{"formula": "AlWO₄", "sg": "P2₁/c, #14", "xc": "r2SCAN+U, quasi-harmonic to first order", "orientation-averaged CLTE at 300 K calculated with r²SCAN+U [ppm/°C]": 4.1, "mean linear thermal expansion coefficient from 300 to 1000 K calculated with r2SCAN+U [ppm/°C]": 5.7, "average Grüneisen parameter at 300 K (r2SCAN+U)": 1.13, "isochoric thermal pressure coefficient γ_V at 300 K from r2SCAN with a Hubbard U correction [MPa/K]": 3.23}